Simulation summary

## ferroelectric LiNbO3 (R3c), Y on Nb's site
HSE06 results
remark: this charge state isn't settled
Y–O nearest-neighbour bond length for charge 0: 2.14 angstrom
yttrium displacement from the lattice site in the 0 charge state: 0.01 angstrom